Within LDA, Pt4S6TeSe in Cm (remark: doubtful: it includes the strain energy of another functional's geometry) is found to have a Pt₂S₃Se–Pt₂S₃Te mixing energy (Pm endmembers as reference) of 2.354 meV per atom.